Within transition-state theory on r2SCAN+rVV10, the reaction Mo(CO)6 → MoC6O6(NH2)* (in which the surface's Si-N bond parts, with what it took from the surface in brackets) at a full inhibitor layer of methanesulfonic acid (bound by MeSO3H + NH2* → CH3SO3* + NH3; 3.4 per nm²), less one molecule per cell, on amorphous Si3N4 with 4.3 NH2 and 4.3 NH per nm² (1.16 nm² cell, gas at 10 Pa) (remark: not checked against measurements; its edge-sharing tetrahedra may be unusually reactive; one patch of a glass that a learned potential made; the product can fall back, so it assumes a further step that takes 1 s; the slab has a lower form; with estimated vibrations) is found to have a log10(r$_{net}$ / s⁻¹) per site at 150 °C, competing reactions neglected of -17.4, a log10(r$_{net}$ / s⁻¹) per site at 250 °C, competing reactions neglected of -15.6 and a log10(r$_{net}$ / s⁻¹) per site at 350 °C, competing reactions neglected of -15.2.
Within transition-state theory on r2SCAN+rVV10, the reaction O-H* + MoCl5 → O-MoCl4* + HCl at a full inhibitor layer of CF3COOH (bound by CF3COOH + OH* → C2O2F3* + H2O; 3.4 per nm²), less one molecule per cell, on amorphous SiO$_2$ surface with an OH density of 4.1 nm⁻² (1.45 nm² cell, gas at 10 Pa) (remark: not checked against measurements; one patch of a glass that a learned potential made; the slab has a lower form; with estimated vibrations) is found to have a log10(r$_{net}$ / s⁻¹) per site at 250 °C, competing reactions neglected of -3.9, a log10(r$_{net}$ / s⁻¹) per site at 400 °C, competing reactions neglected of -3.2 and a log10(r$_{net}$ / s⁻¹) per site at 550 °C, competing reactions neglected of -2.8.